Simulation summary

Mg2VO4 (space group Fd-3m, cubic) (spins antiparallel between neighbouring (001) planes) was studied in LAK (remark: doubtful: the average over energy may be far from the value at the Fermi level itself, and can even change the other way), where its density of states within about 0.4 eV of the Fermi level equals 0.384 states/eV per atom.